Task: estimate the r2SCAN+rVV10 on r2SCAN geometries result for cleavage through a sheet of Mg on Mo sites in the (100) plane of Mo (Im-3m) (2.52 Mg per nm² or 1 per 4 primitive cells of the plane, neutral cell, cut between atomic planes 1.58 Å apart) (remark: the same calculation in r2SCAN missed its lab check; r2SCAN probably overstates the clean faces' magnetism).
Answer: relaxed ΔW_sep per Mg atom (bulk-to-surface E_seg, negative if embrittling) -2.42 eV and relative change in relaxed cleavage energy compared with the pristine crystal -13.0 %